{"compound": "Pd3In", "space_group": "Pm-3m", "system": "Mo substituting for In, 1 in 8", "method": "PBEsol", "ΔE_sub [eV]": 0.6}
{"compound": "ordered Sn0.0625Ge0.75Si0.1875", "space_group": "P3m1, trigonal", "system": "Al_Si defect (site 2 of 3), 1 in every 9 substituted", "method": "HSE06", "ΔE_sub [eV]": 0.3}
{"compound": "Bi3TeSe3", "space_group": "P21/m, monoclinic", "system": "Pb_Bi defect (next to 4 Se and 2 Te), 1 in every 12 substituted", "method": "r²SCAN", "ΔE_sub [eV]": -0.8}
{"compound": "TiTaAlC (titanium tantalum aluminum carbide)", "space_group": "P-6m2, hexagonal", "system": "vanadium dopant on a Ti site, 1 in every 8 substituted", "method": "PET-OMat-S (machine-learned potential)", "ΔE_sub [eV]": 0.6}
{"compound": "stannite Cu2HgSnSe4", "space_group": "I-42m", "system": "Pd substituting for Cu, 1 in 8", "method": "r2SCAN+D3(BJ)-ATM+SOC", "ΔE_sub [eV]": 0.7}
{"compound": "ordered Cd0.5Hg0.5Se0.25Te0.75", "space_group": "Pm, monoclinic", "system": "Ag_Cd defect (next to 1 Se and 3 Te), 1 in every 8 substituted", "method": "GAM", "remark": "doubtful: it includes the strain energy of another functional's geometry", "ΔE_sub [eV]": 1.3}
{"compound": "orthorhombic FeSi2", "system": "Hf_Fe defect (site 2 of 2), 1 in every 16 substituted", "method": "PBEsol", "ΔE_sub [eV]": 3.3}
{"compound": "ordered Zr0.5Ti0.5SnS4", "space_group": "P2/m, monoclinic", "system": "P_S defect (next to 2 Sn and 1 Ti), 1 in every 16 substituted", "method": "r2SCAN+D3(BJ)", "ΔE_sub [eV]": 2.3}
{"compound": "BaPt2P (barium platinum phosphide)", "space_group": "I41/amd, tetragonal", "system": "C_P defect, 1 in every 8 substituted", "method": "r²SCAN", "ΔE_sub [eV]": 2.9}
{"compound": "MnCoGa2", "space_group": "P4/mmm", "system": "Ni substituting for Co, 1 in 8", "method": "PBEsol", "ΔE_sub [eV]": -0.2}
{"compound": "B2 GaCo", "system": "Sn_Ga defect, 1 in every 16 substituted", "method": "LDA", "remark": "doubtful: it includes the strain energy of another functional's geometry", "ΔE_sub [eV]": 1.4}
{"compound": "Ti3N", "space_group": "R-3c", "system": "Sn substituting for Ti, 1 in 24", "method": "r2SCAN+SOC", "remark": "doubtful: it includes the strain energy of another functional's geometry", "ΔE_sub [eV]": 1.7}